bare TiN(100), ordered monolayer of the amine C8H19N (R-NH2 → RNH2*, R = octyl), 3.74 molecules per nm², 1 per cell | r2SCAN+rVV10 on rev-vdW-DF2 geometries (remark: not checked against measurements) | grafting energy per molecule from the vapour onto the ungrafted surface (favourable when negative): -1.59 eV | work function of the bare surface: 2.79 eV
extra zinc atom in porous organosilicate glass (SiCOH) with a 2:3 methyl-to-Si ratio, EF = (E_VBM + E_CBM)/2 | HSE06 on r2SCAN geometries (remark: not checked against measurements; the glass is a bond-switching model; no lower charge was tried) | q of the most stable charge state: 0.00 e
Me2NNH2 adsorbed on α-cristobalite SiO2(101) with 4.9 single silanols per nm², 0.61 intact molecules per nm² | r2SCAN+rVV10 | net Bader charge of the adsorbate: 0.13 e | vacuum-level change caused by the adsorbate: -0.82 eV
a Si dangling bond (backed by two O and one Si) near the interface of SiO2 on Si(001) (model 2), 0.9 Å into the amorphous SiO2 from interface 1, total charge +1, reaction: Si-H + H in a bond of the channel → bare Si + H2 | DFT-HSE06 (remark: one path at one site in one model; the bonds that change differ from those named; this method missed its lab check) | activation barrier in the forward direction: 1.40 eV
single interstitial Na atom in a-SrTiO3, charge state q = +1, electron chemical potential at midgap, average over the cells' most stable sites | DFT-r2SCAN (remark: not checked against measurements; a learned potential made the glass) | solution energy referenced to bulk Na: -1.90 eV | formation energy with μ_Na set to the energy of an isolated Na atom: -2.98 eV
amorphous multicomponent oxide with In, Ga and Zn cations in a mole ratio of 3:1:2, Zn atom (bonded to 4 O at 1.91 to 2.07 Å), quenched structure 2, no defects | LAK on r2SCAN geometries (remark: such values missed their lab check; a learned potential made the glass) | ⁶⁷Zn quadrupolar coupling constant C_Q: -27.0 MHz
the Σ25 (534)[11-2] symmetric tilt grain boundary in diamond-cubic Si | DFT-PBEsol (remark: not checked against measurements) | GB energy: 0.738 J/m²
surface reaction SiHOC(CH3)(CHC(CH3)(O))(ads) → SiOC(CH3)(CHC(CH3)(O))(ads) + H(ads) on IrSi(011) with Si termination (b < a < c setting) | harmonic transition-state theory on r2SCAN+rVV10//rev-vdW-DF2 (remark: the same calculation in rev-vdW-DF2 missed its lab check on barriers) | log10 of the forward rate coefficient in s⁻¹ at 200 °C: 3.8 | log10 of the forward rate coefficient in s⁻¹ at 300 °C: 5.5 | log10 of the forward rate coefficient in s⁻¹ at 400 °C: 6.7 | base-10 logarithm of the per-site reverse rate constant in s⁻¹ at 300 °C and unit coverages: 9.1
the reaction CH3CC* → CH3C* + C* on Rh(111) | harmonic transition-state theory on rev-vdW-DF2 (remark: this method missed its lab check on barriers) | log10 of the forward rate coefficient in s⁻¹ at 200 °C: 5.2 | log10 of the forward rate coefficient in s⁻¹ at 300 °C: 6.5 | log10 of the forward rate coefficient in s⁻¹ at 400 °C: 7.4 | base-10 logarithm of the per-site reverse rate constant in s⁻¹ at 300 °C and unit coverages: 1.6
SiO2 on the polar faces of 4H-SiC (model 3), Si atom (bonded to 4 O at 1.61 to 1.62 Å; 5.6 Å into the amorphous SiO2 from the interface at the C face (000-1) of 4H-SiC) in a stack | PBEsol ΔSCF on HSE06 geometries (remark: atoms' shifts narrowly missed their lab check; one small model of the interface; the frozen core made Si's shifts 12% too large in test molecules; includes this model's interface dipole) | Si 2p core-level shift with respect to the mean binding energy in the 4H-SiC interior: 2.85 eV | initial-state shift of the silicon 2p binding energy from its mean value inside the 4H-SiC: 1.23 eV | Si 2p binding-energy shift due to final-state effects (reference: average line inside the 4H-SiC): 1.62 eV
adsorbate-free Ru (0001) facet, Br atom (bonded to Hf, and to Ru of the surface; one of 2 alike) of intact adsorbed HfBr4, coverage = 0.99/nm2 | RPBE ΔSCF on r2SCAN+rVV10 geometries (remark: not checked against measurements) | Br 3d5/2 binding energy plus the adsorbate-free surface's work function minus the 3d5/2 binding energy of Br bonded to Hf in gaseous HfBr4: -1.91 eV
F atom loss from gaseous SnH2F to form SnH2 | CCSD(T)//ωB97X-D3(BJ) (remark: not checked against measurements) | 0 K bond dissociation energy: 3.85 eV
second intermediate in the aqueous cleavage of the Si-O bond of SiF3-OSiH3 (a cluster model of SiO2) by HF with acetic acid, 3 further explicit waters, etchant at 1 mol/L, its parts already together, associative path; at this point: adduct | B3LYP-D4/C-PCM | d(Si–O) for the bond to the leaving group: 1.886 Å
amorphous InGaZnO4, O atom (bonded to 2 In and 1 Ga at 1.82 to 2.11 Å), quenched structure 7, no defects | HSE06 on r2SCAN geometries (remark: such values missed their lab check; a learned potential made the glass) | C_Q(¹⁷O): 6.15 MHz
GaP in F-43m, Ge on Ga's site at the antiphase boundary on (110), after sliding sideways from the ideal structure, charge +1 | HSE06 on r2SCAN geometries (remark: not checked against measurements; the reference site may not be converged) | segregation energy at the site closest to the fault plane (negative = bound): -0.412 eV
Ni(NO) adsorbed on Ni-terminated δ-Ni2Si(100) (axes b < a < c) | r2SCAN+rVV10//rev-vdW-DF2 (remark: the same calculation in rev-vdW-DF2 missed its lab check) | formation energy (reference phases: Ni(s), NH3(g), H2O(g), H2(g)): 2.35 eV